[rev-vdW-DF2] Ni(PF3)4 adsorbate on the NiAl(110) slab with mixed Al–Ni termination and a pre-existing H adlayer of 11.0 atoms/nm², cell cross-section 1.64 nm^2: intra-adsorbate Ni–P bond length = 2.10 Å, intra-adsorbate F–P bond length = 1.58 Å